Calculated properties

When TiSiC2 in P63mc is calculated with PET-OMat-S+D3(BJ) (machine-learned potential) (remark: without LO-TO splitting), the top optical phonon is 792 cm-1.

When cubic KCdF3 in Pm-3m is calculated with DFT-PBEsol, the mean electron mass is 0.44 m_e.

When cubic CsMnF3 in Pm-3m (on the lattice of CsCdF3) is calculated with DFT-r2SCAN, the net moment is 1.00 μB/atom.

We ran PET-OMat-S (machine-learned potential) on CdCoC₂S₆ in R-3, rhombohedral and found that its volume is 17.3 Å³/atom.